| formula | symmetry | functional | remark | formation energy [eV/atom] |
|---|---|---|---|---|
| TiSnS2Se2 | P2/m | r²SCAN+rVV10 | doubtful: it includes the strain energy of another functional's geometry | -0.90 |
| PdTa2S4Se2 | Cm | optB88-vdW | doubtful: it includes the strain energy of another functional's geometry | -0.93 |
| Mg2Be4P3N | Cm | PET-OMAD-S (machine-learned potential) | - | -0.51 |
| HZO | I41/a | DFT-PBE | - | -3.49 |
| ZrPtSe4 | P2/m | DFT (LDA) | doubtful: it includes the strain energy of another functional's geometry | -0.78 |
| NbTaTi2O8 | C2/m | LAK | doubtful: it includes the strain energy of another functional's geometry | -3.18 |
| Zr5C2N3 | C2/m | DFT-PBEsol | - | -1.60 |
| Ni6CuAu5 | Pmm2 | DFT-PBE | doubtful: it includes the strain energy of another functional's geometry | 0.23 |
| SrCaAu4O8 | I-4 | revPBE | - | -0.97 |
| TaNb3V2C6 | C2/m | DFT (LDA) | doubtful: it includes the strain energy of another functional's geometry | -0.61 |
| HgZn3Te4 | Cm | DFT-r2SCAN | - | -0.45 |
| Hg2Zn4Se5Te | P3m1 | DFT-r2SCAN | - | -0.56 |
| PtPdTe4 | P21/c | DFT-r2SCAN | doubtful: it includes the strain energy of another functional's geometry | -0.28 |
| MgCd3O4 | Pm | DFT-r2SCAN | - | -1.58 |
| Mo4S7Se | P3m1 | SevenNet-0+D3(BJ) (machine-learned potential) | - | -1.00 |
| Li2LuBiS4 | C2/m | PET-MAD-S 1.6 (machine-learned potential) | - | -1.49 |
| MoW3Te8 | Pm | r²SCAN+rVV10 | doubtful: it includes the strain energy of another functional's geometry | -0.15 |
| Ti2TaNbCo12 | I4/mmm | PET-OMat-S (machine-learned potential) | - | -0.23 |
| Ga2AlAs2Sb | I-4m2 | vdW-DF-cx | doubtful: it includes the strain energy of another functional's geometry | -0.28 |
| Sc4AsP3 | Pm-3m | DFT (LDA) | - | -1.59 |
| Au2HgSiTe4 | I-42m | DFT (LDA) | - | -0.04 |
| ZrTi5N6 | C2/m | MACE-MPA-0 (machine-learned potential) | - | -1.74 |
| zircon-type ScPO4 | I41/amd | DFT-PBEsol | - | -3.01 |
| WHfO4 | Pmmm | DFT-r2SCAN | doubtful: it includes the strain energy of another functional's geometry | -2.78 |